Computed values

Compound & System & Method & Remark & Energy relative to the stoichiometric interface (O$_2$ reference at 0 K, uncorrected) [eV per O removed] \\
\hline
orthorhombic (Pca2_1) Hf$_{0.5}$Zr$_{0.5}$O$_2$(111) ferroelectric capacitor with Ru(0001) electrodes at zero bias & 6 cation planes thick, ordered alloy, hcp Ru strained to fit the film, abrupt single-domain model, polarization counted from cubic fluorite, with 1/2 O removed for each outermost cation at its top interface, polarized away from the top interface & LDA on r²SCAN+rVV10 geometries & not checked against measurements; includes any change in the interface's reconstruction & 4.13 \\
shorted FeCAP made of (001)-oriented Pca21 Hf$_{0.5}$Zr$_{0.5}$O$_2$ and (111)-oriented, titanium-terminated TiN electrodes & 8 cation planes thick, ordered alloy, rock-salt TiN strained to fit the film, abrupt single-domain model, polarization counted from cubic fluorite, with 1 O removed for each outermost cation at its top interface, polarized toward the top interface & LDA on r²SCAN+rVV10 geometries & not checked against measurements; an energy is sensitive to spin; the reference film became distorted at an interface; includes any change in the interface's reconstruction & 5.93 \\
orthorhombic (Pca2_1) Hf$_{0.5}$Zr$_{0.5}$O$_2$(001) ferroelectric capacitor with W(110) electrodes at zero bias & 8 cation planes thick, ordered alloy, bcc W strained to fit the film, abrupt single-domain model, polarization counted from cubic fluorite, with 1 O removed for each outermost cation at its top interface, polarized away from the top interface & PBEsol on r²SCAN+rVV10 geometries & not checked against measurements; includes any change in the interface's reconstruction & 4.24 \\